Simulation summary

PBE predicts that VScSr2O6 in I4/m (remark: doubtful) has a hole mass (harmonic mean over directions) of 1.740 m_e.
r2SCAN+D3(BJ)+SOC predicts that a neutral H interstitial in W2GeSi3 in Cmmm (24-atom cell) has a density of states within about 0.4 eV of the Fermi level of 0.147 states/eV per atom.
PBE gives a (100)-oriented surface of columbite titania (9.1 Å slab) an ionization energy of 7.75 eV. Experimentally, TiO2 (phase not stated) has an ionisation energy of 7.3 eV.
LDA gives a (101)-oriented surface of vanadium diantimonide in I4/mcm (8.4 Å slab) a density of states within about 0.2 eV of the Fermi level of 0.808 states/eV per atom.
PBEsol gives a Sn-for-Ge substitution (SnGe) in IrMn2Ge in F-43m (1 of 8 replaced) (remark: doubtful) a substitution energy of 0.76 eV.
LDA predicts that a neutral Ge-on-Si antisite defect (GeSi) in ordered Ge0.5Si0.5SSe in C2 (simulation box of 30 atoms) has a mean outward shift of the defect site's first shell of neighbours of 0.089 Å and a largest shift of a host atom of 0.096 Å.
LDA gives a sheet of 3R-niobium disulphide (3 ML) a work function of 6.45 eV.
PBEsol predicts that a (110)-oriented surface of NiPdMn2 in P4/mmm (4.1 Å slab) has a mean distance to the nearest neighbour of 2.455 Å, a distance between the film's outermost nuclei of 2.123 Å and a shortest distance between two atoms of 2.393 Å.
r2SCAN predicts that ordered Cs0.25K0.75Br in Im-3m has a hole mass (harmonic mean over directions) of 1.469 m_e.
PBE gives a (001)-oriented surface of B1 rubidium fluoride (23.0 Å slab) an electron affinity of 0.80 eV.
SevenNet-l3i5 (machine-learned potential) gives HfZrTiGeO8 in I-4 a shear modulus (Hill average) of 40.80 GPa, a Young's modulus (Hill average) of 114.8 GPa, an elastic constant C11 of 355.5 GPa, an elastic constant C12 of 181.9 GPa, an elastic constant C13 of 130.3 GPa and an elastic constant C33 of 276.6 GPa.
PBE predicts that the (010) surface of ZrTiSi2 in Pmn21 (13.4 Å film) has a density of states within about 0.2 eV of the Fermi level of 0.529 states/eV per atom.
PET-OMat-S (machine-learned potential) predicts that Ni2AsI in P-6m2 has a formation energy of -0.02 eV per atom.
PBE gives a (0001)-oriented surface of A7 elemental antimony (3.7 Å slab) a theoretical smallest direct gap of 0.880 eV.
PBEsol gives a (010)-oriented surface of Bi3SbSe3Te3 in Cm (8.5 Å slab) a surface energy of 0.42 J/m².
PBE+D3(BJ) predicts that a neutral Al vacancy defect (VAl) in C16 CuAl2 (24-atom cell, Cu-rich growth conditions) (remark: doubtful: it includes the strain energy of another functional's geometry) has a formation energy of 1.41 eV.
r2SCAN gives a neutral Ti vacancy defect (VTi) (site 1 of 4) in WTi9Ge6 in Amm2 (simulation box of 32 atoms) a density of states within about 0.4 eV of the Fermi level of 0.695 states/eV per atom.
MS2 gives a (0001)-oriented surface of hcp copper in P63/mmc (10.3 Å slab) (remark: doubtful: it includes the strain energy of another functional's geometry) a surface energy of 1.71 J/m². As measured, Cu (Fm-3m) has a mean surface energy of 1.75 J/m² (in ultra high vacuum or helium).
r2SCAN predicts that a (110)-oriented surface of alpha-lanthanum carbide (5.5 Å slab) has a mean distance to the nearest neighbour of 1.742 Å, a distance between the film's outermost nuclei of 2.785 Å and a shortest distance between two atoms of 1.293 Å.
PET-OMAD-S (machine-learned potential) gives a (110)-oriented surface of body-centered cubic molybdenum (20.1 Å slab) a surface energy of 2.99 J/m². Experimentally, Mo (Im-3m) has a mean surface energy of 1.96 J/m² (at melting point).
HSE06 predicts that a (111)-oriented surface of CdH2 in Fm-3m (17.5 Å slab) has a theoretical band gap of 0.00 eV.
mBJ predicts that an O-for-N substitution (ON) (site 4 of 8) in ordered Sn0.5Si2.5N4 in Pm (doped with 6.25% oxygen) has a theoretical widest gap near the Fermi level of 1.972 eV and a theoretical gap between filled and empty levels of 0.779 eV.
PBEsol gives a (001)-oriented surface of orthorhombic NiTiSi in Pnma (3.5 Å slab) a work function of 3.93 eV.
PBE predicts that a (111)-oriented surface of palladium in Fm-3m (17.9 Å slab) has a density of states within about 0.2 eV of the Fermi level of 2.278 states/eV per atom.